[r2SCAN+rVV10] CoAlCrBSe6 in P-3 (remark: the magnetic order is undecided): max. atomic moment = 2.97 μ_B, magnetization = 0.17 T, magnitude of the spin polarisation of the Fermi-level density of states = 17 %, energy gain of the FM state over the most stable alternative spin configuration = 0.0 meV per magnetic atom
[r2SCAN meta-GGA] Ni3PtSi4 in #11: theoretical bandgap = 0.00 eV
[r2SCAN meta-GGA] AlB2Fe2 in #65: E_f = -0.31 eV atom⁻¹
[r2SCAN+rVV10] thiodithiazyl dichloride in #4: D_calc = 2.22 g/cm^3, energy relative to competing phases = 324 meV/atom, crystal binding energy relative to isolated atoms = 2.89 eV atom⁻¹
[DFT (PBEsol)] LiMg2N8Ti4V in #115: bulk modulus K = 240 GPa
[HSE06 hybrid DFT] AgK4S4Tl in #23: theoretical bandgap = 2.36 eV
[r2SCAN+U] inverse spinel nickel manganite in #91: theoretical minimum direct energy gap = 1.30 eV
[r2SCAN meta-GGA] Be8Ni9Cr13Sn2O40 in P-1: average volume per atom = 9.6 Å³/atom
[HSE06 hybrid DFT] FeTe2Tl in #12: theoretical bandgap = 0.86 eV; vs observed: FeTe2Tl (phase not stated): band gap 0.42 eV (electrical conductivity vs temperature)
[derived from diffusion Monte Carlo on cohesion (with LDA's fixed nodes) and from the RPA on formation and cohesion (on r2SCAN's orbitals)] AlSiCN in P3m1: amount by which the random phase approximation underestimates the cohesive energy = 0.27 eV atom⁻¹
[r2SCAN+rVV10] chalcopyrite-type zinc tin phosphide: total magnetic moment per atom = 0.00 μB/atom
[r2SCAN meta-GGA] CuO5Zr2 in #2: E_f = -2.88 eV atom⁻¹
[r2SCAN+U] O6RuV2 in #58: D_calc = 5.45 g/cm^3, energy relative to competing phases = 26 meV/atom
[r2SCAN meta-GGA] (110)-oriented Mn2NiZn surface in #225: surface energy σ = 1.57 J/m^2
[r2SCAN+U] Co5Li2MnNa6O28W6 in #8: D_calc = 5.31 g/cm^3, energy relative to competing phases = 88 meV/atom
[r2SCAN+rVV10] Ta2Ni4Ir3Se in I4/mmm: total magnetic moment per atom = 0.00 μB/atom
[r2SCAN meta-GGA] LiSiBO4 in I-4: D_calc = 2.77 g/cm^3, crystal binding energy relative to isolated atoms = 6.17 eV atom⁻¹
[DFT (PBEsol)] Co4Fe3In in #229: average volume per atom = 11.9 Å³/atom
[r2SCAN+rVV10] Cr2Mo2Te5 in #2: D_calc = 6.98 g/cm^3, energy relative to competing phases = 43 meV/atom, crystal binding energy relative to isolated atoms = 3.88 eV atom⁻¹, total DOS at the Fermi energy = 0.42 per eV per atom
[r2SCAN+rVV10] CoMg2Se3 in #8: E_f = -1.05 eV atom⁻¹
[HSE06 hybrid DFT] NaO5RuSi in #15: theoretical bandgap = 2.16 eV
[r2SCAN+rVV10] MoSe6V2 in #162: average volume per atom = 20.5 Å³/atom
[r2SCAN meta-GGA] AgCrIn8 in #166: average volume per atom = 27.8 Å³/atom
[HSE06 hybrid DFT] F7N3Ni2O3 in #8: theoretical minimum direct energy gap = 2.56 eV
[r2SCAN meta-GGA] Ca2O5Ru in #14: D_calc = 4.49 g/cm^3, energy relative to competing phases = 50 meV/atom, crystal binding energy relative to isolated atoms = 5.25 eV atom⁻¹
[r2SCAN meta-GGA] Co8Hf5In5Rh2 in #87: shear modulus μ = 87 GPa, Young's modulus E = 219 GPa
[r2SCAN+rVV10] Ag3Sn7 in #229: average volume per atom = 24.7 Å³/atom
[r2SCAN+D4] sulfur in #14: D_calc = 2.14 g/cm^3; vs observed: S (phase not stated): density 2 g/cm³ (293 K, roll sulfur)
[r2SCAN meta-GGA] fluorite-type lead dioxide: E_f = -0.84 eV atom⁻¹; vs observed: PbO2 (tetragonal, P42/mnm): formation enthalpy -277.4 kJ/mol (298 K)
[r2SCAN+rVV10] RuRhInSb4 in P21/c: average volume per atom = 23.3 Å³/atom
[r2SCAN meta-GGA] As6Ga8GeTe in #216: average volume per atom = 23.6 Å³/atom
[r2SCAN meta-GGA] NdRu2O5 in P2/c (remark: 4f moments left out): total magnetic moment per atom = 0.00 μB/atom